Calculated properties

| formula | symmetry | case | functional | remark | result |
|---|---|---|---|---|---|
| Se-doped AlAs (F-43m, 6.25% of As sites substituted, 1.4×10²¹ cm⁻³) | - | periodic dopants in charge state q = 0, undoped lattice parameters from r2SCAN, w/o SOC | LAK on r2SCAN geometries | not checked against measurements | VBM shift upon doping, with host-core alignment -0.114 eV; valence-band-edge spectral weight after doping 96 %; projection of the VBM state onto Se 2.3 %; ΔE_C on doping (host-core aligned) -0.060 eV; retained spectral weight at the conduction band minimum (CBM) 99 %; Se contribution to the conduction band minimum 4.1 % |
| 3-atom Co cluster on clean h-La2O3(0001) | - | unreacted on the surface | r2SCAN+rVV10 | this method missed its lab check | relative energy of the upright or heaped isomer with respect to the flat-lying isomer 0.88 eV |
| interfacial diffusion of Re along the Ti-terminated Rh(111)–TiN(111) coincidence boundary | - | domain-matched at 16:13 surface unit cells, 13.9° twist, TiN carrying strains of -0.4% and -0.4% | r2SCAN meta-GGA | this method missed its lab check; an idealized interface; metastable, as the host can rebuild around the defect; not relaxed in its magnetic state | activation energy for diffusion along [-101] (including any defect formation energy) 4.06 eV; activation energy for diffusion along [1-21] (including any defect formation energy) 4.06 eV; minimum activation energy over directions, referenced to bulk diffusion -0.38 eV; activation enthalpy of s·δ·D_gb relative to volume diffusion, lowest-energy direction -0.14 eV |
| interstitial W in amorphous TiO2 | - | energetically preferred site of each cell, arithmetic mean over cells | DD-PBE0 on r2SCAN geometries | not checked against measurements; a learned potential made the glass; charge or spin leaves the guest in some cells; a charge between them is left out, as it didn't stay on the guest | charge-state transition level (+4/+6) referenced to the VBM 3.21 eV |
| bare WC(0001), ending in W | - | ordered monolayer of the carboxylic acid C13H26O2 (R-COOH → RCOO* + ½ H2, R = dodecyl), areal density 5.47 nm⁻², 2-molecule supercell | rev-vdW-DF2 | a carboxylate has bent over, and binds through its carbon too | N_gauche in the tails 0 per cell; mean number of adsorbate–substrate bonds 3.5 per molecule; mean O_ads–W_surf bond length 2.05 Å; mean C_ads–W_surf bond length 2.50 Å |
| diamond cubic silicon | Fd-3m, No. 227 | complex of substitutional Se and substitutional In, energetically preferred configuration in each charge state | HSE06 hybrid DFT | - | hydrostatic strain-induced shift in formation energy for charge state q = +1 at ΔV/V = -1.5%, with E_F at the valence band maximum 149 meV; hydrostatic strain-induced shift in formation energy for charge state q = +1 at ΔV/V = +1.5%, with E_F at the valence band maximum -146 meV; strain-induced change in formation energy of the defect in charge state +1 with the Fermi level at the valence band maximum, most favourable orientation, (001) biaxial strain of -2% 331 meV; strain-induced change in formation energy of the defect in charge state +1 with the Fermi level at the valence band maximum, most favourable orientation, (001) biaxial strain of +2% -90 meV; change in defect formation energy at -1% strain under uniaxial stress along [110] for charge state +1, most favorable orientation, Fermi level at the VBM 125 meV; change in defect formation energy at +1% strain under uniaxial stress along [110] for charge state +1, most favorable orientation, Fermi level at the VBM -24 meV |
| (001) facet of monoclinic HfO2 hydroxylated to 7.6 bridging OH sites per nm² | - | band of the bend of OH bonded to two Hf (the 2nd highest in wavenumber of 3 such; one mode per cell) at the reacting site before the step O-H* + O-HfCl3* → (O)2HfCl2* + HCl (earlier: HfCl4 binds at O-H and loses Cl as HCl; one surface proton had also moved), cell area 1.1 nm² | r2SCAN+rVV10 | not checked against measurements | IR intensity per cell with the field normal to the surface 0.7 km/mol |
| reaction HCHO* → HCO* + H* on Ru(0001) precovered with 1.3 hfac per nm² | - | 1.59 nm² cell, hfac: hexafluoroacetylacetonate | rev-vdW-DF2 | this method missed its lab check on clean surfaces' barriers | E_TS − E_IS, with the adsorbed reactant as initial state 0.12 eV; reverse activation barrier from the separately adsorbed products 0.49 eV |
| B4 zinc(II) oxide | - | complex of a Li interstitial and Cu at the Zn position, charge +1, spin 1/2, about C1 symmetry, nucleus: O with 1 Cu at 1.89 Å and 3 Zn at 1.98 to 2.04 Å, 1.89 Å from the atom with the most spin | r2SCAN on HSE06 geometries | in a test radical the isotropic part was over 25% off the all-electron value | ¹⁷O A_iso -27.6 MHz; A_dip(¹⁷O) (A∥ = A_iso + 2A_dip) -16.7 MHz |
| clean Al(111) | - | ordered monolayer of the amine C6H7N (R-NH2 → RNH2*, R = phenyl), areal density 4.84 nm⁻², 2-molecule supercell | rev-vdW-DF2 | not every molecule is bonded to the surface | mean number of adsorbate–substrate bonds 0.5 per molecule; molecule–substrate bond length d(N–Al) 2.13 Å |
| OH adsorbed on (112)-oriented, Si-terminated tetragonal WSi2 after prior adsorption of 14.5 O atoms/nm² | - | surface cell area 1.24 nm² | r2SCAN+rVV10//rev-vdW-DF2 | the same calculation in rev-vdW-DF2 missed its lab check on clean surfaces; the surface itself rearranges; the layer rearranges into a higher form than its reference, and a lower one may exist; the layer has a lower arrangement that the search missed; may include a further rebuilding of the surface | formation energy referenced to gas-phase H2O and H2 -1.90 eV; adsorption energy difference from the bare surface (positive if weaker) -0.36 eV |
| trigonal yttrium oxyfluoride | - | Be at the Y position | r2SCAN with HSE06 band edges | the carriers may be the host's own; a charge may not be stable; the host's gap may be too narrow; the carriers probably lie mostly on the host's atoms; this method missed its lab check | charge-state transition level (+1/+3) referenced to the VBM 0.99 eV; charge-state transition level (+1/+3) under the CBM 5.65 eV |
| surface-bound SiH3Br on (210)-oriented HfSi (silicon termination, axial lengths b < c < a) | - | - | rev-vdW-DF2 | this method missed its lab check on binding energies; some starts fell apart, so it may be short-lived | adsorption Gibbs free energy ΔG_ads(T, p) at T = 200 °C and p = 10 Pa, harmonic approximation -0.53 eV; adsorption Gibbs free energy ΔG_ads(T, p) at T = 300 °C and p = 10 Pa, harmonic approximation -0.28 eV; adsorption Gibbs free energy ΔG_ads(T, p) at T = 400 °C and p = 10 Pa, harmonic approximation -0.02 eV |
| SiO2/Si(110) interface | - | Si atom (bonded to 2 O at 1.61 to 1.62 Å and 2 Si at 2.31 to 2.35 Å; bonded to the added O; 0.9 Å into the Si from the interface) at interstitial O (charge 0; 0.3 Å into the Si from the interface) in a stack | PBEsol ΔSCF on HSE06 geometries | atoms' shifts narrowly missed their lab check; one small model of the interface; the frozen core made Si's shifts 12% too large in test molecules | XPS binding-energy shift of Si 2p from the same atom's defect-free value 0.53 eV; initial-state part of the defect-induced Si 2p BE shift (same atom, with vs. without the defect) 0.14 eV; screening part of the defect-induced Si 2p core-level shift (same atom, with vs. without the defect) 0.39 eV |
| α-Al2O3 | R-3c | Zn on Al's site next to Zn on Al's site, charge -1, spin 1/2, about C1 symmetry, nucleus: O with 3 Al at 1.83 to 1.96 Å and 1 Zn at 2.14 Å, 2.48 Å from the atom with the most spin | HSE06 hybrid DFT | HSE06, which gave the structure, may spread the hole too far | N_p↑ − N_p↓ in the atom's PAW sphere 0.114 electrons |
| elementary step Si2H6* → 2 SiH3* on a tetragonal MoSi2(112) slab with Si termination and 16.9 F/nm² preadsorbed | - | surface cell area 1.24 nm² | harmonic transition-state theory on RPBE//rev-vdW-DF2 | the surface itself rearranges; the layer has a lower arrangement that the search missed; the layer rearranges into a higher form than its reference, and a lower one may exist; may include a further rebuilding of the surface; only an estimate, as no saddle converged; the reactant is unbound in this method, so this means little | log10 of the forward rate constant in s⁻¹ at 200 °C -30.7; log10 of the forward rate constant in s⁻¹ at 300 °C -23.2; log10 of the forward rate constant in s⁻¹ at 400 °C -17.8 |
| the reaction (CH3)3CNH2* → CH3C(CH2)(CH3)NH2* + H* on Mo(110) precovered with 1.1 PhMe per nm² | - | 1.75 nm² cell | harmonic transition-state theory on r2SCAN+rVV10//rev-vdW-DF2 | the same calculation in rev-vdW-DF2 missed its lab check on clean surfaces' barriers; any barrier to entering the layer is left out; may be too fast, as any rise to the separated fragments isn't counted | log10 of the reactive sticking coefficient at 300 °C, neglecting site blocking by the layer 0.0 |
| W (tungsten) | Pm-3n, No. 223 | substitutional Mo, lowest-energy inequivalent site | r2SCAN meta-GGA | - | Bader charge on Mo 0.24 e; magnetic moment on the Mo atom 0 μ_B; relaxation volume -0.2 Å³; shortest molybdenum-tungsten distance 2.51 Å |
| alpha-germanium | - | complex of a H interstitial and substitutional Si, spin magnetic moments of 0 and 1 μB in charge states +1 and 0, respectively | HISS | one charge is never the lowest (negative U); from an extrapolated curve; such barriers missed their lab check, and real ones can be far lower | electron capture barrier E_b (classical, CCD, initial charge state q = +1) 0.10 eV; ΔE_b for hole capture, q = 0 (classical, from potential energy curves along the configuration coordinate) 1.52 eV |
| GaAlAs2 (P-4m2) with Cd on 12.5% of the Al sites (1.4×10²¹ cm⁻³) | - | ordered alloy, periodic array of neutral dopants, at the undoped r2SCAN lattice, no spin-orbit coupling | HSE06 on r2SCAN geometries | not checked against measurements | energy of the Γ valley above the CBM (undoped) 0.049 eV; change in Γ-valley energy upon doping, measured from the conduction band edge -0.031 eV; energy of the conduction-band valley on the Γ→M line at 0.94 of its length relative to the CB minimum, undoped host 0.254 eV; change on doping of the conduction-band valley energy at 0.94 from Γ to M relative to E_C 0.054 eV |
| unsupported 8-cation-layer (011) slab cleaved from ferroelectric o-Hf0.5Zr0.5O2 (Pca21) | - | polar axis: c, ordering: alternate Hf and Zr planes, adsorbates: none | r2SCAN+rVV10 | not checked against measurements; it may have no barrier to the lower form; only metastable | effective coordination number CN_eff for cation plane 1, starting from the surface with positive polarization charge 5.3; effective coordination number CN_eff for cation plane 2, starting from the surface with positive polarization charge 6.7; effective coordination number CN_eff for cation plane 3, starting from the surface with positive polarization charge 6.3; effective coordination number CN_eff for cation plane 4, starting from the surface with positive polarization charge 6.3; effective coordination number CN_eff for cation plane 5, starting from the surface with positive polarization charge 6.6; effective coordination number CN_eff for cation plane 6, starting from the surface with positive polarization charge 6.8 |
| a-In–Ga–Zn–O with cation ratio In:Ga:Zn = 5:1:3 | - | O atom (neighbours Zn at 1.92 Å (which has 4 O), Zn at 2.06 Å (4 O), In at 2.13 Å (5 O), In at 2.37 Å (6 O); 2.03 Å from the defect) at an O vacancy (charge +2; the missing O was bonded to 1 In and 3 Zn; nearest metals Zn at 2.2 Å, In at 2.2 Å, Zn at 2.3 Å, Zn at 2.3 Å and In at 2.8 Å) | r2SCAN meta-GGA | not checked against measurements; a learned potential made the glass; without the cell's charged background, about 0.2 eV higher per unit of positive charge; with the core hole its sign may differ | O 1s binding energy shift without final-state effects, relative to the O average in the defect-free film 0.88 eV; ΔE_B(O 1s, initial state) with respect to the same site in the defect-free cell 0.97 eV |
| Ir(hfac)(CO)2 adsorbed on Ir(111) precovered with 5.6 CO per nm² | - | 1.61 nm² cell, hfac: hexafluoroacetylacetonate | RPBE//rev-vdW-DF2 | the same calculation in rev-vdW-DF2 missed its lab check on clean surfaces | adsorbate binding energy (negative = attractive) 2.35 eV; adsorption energy difference from the bare surface (positive if weaker) 2.42 eV |
| zincblende gallium(III) phosphide | F-43m, No. 216 | Hf at the Ga position, charge 0, spin 1/2, about D2 symmetry, nucleus: Hf with 4 P at 2.49 Å, part of the defect and with the most spin | HSE06 hybrid DFT | - | Voronoi atomic spin population ρ 0.576 electrons; l = 0 projected spin population in the atom's PAW sphere 0.003 electrons; N_p↑ − N_p↓ in the atom's PAW sphere 0.003 electrons; d-orbital spin population in the atom's PAW sphere 0.414 electrons |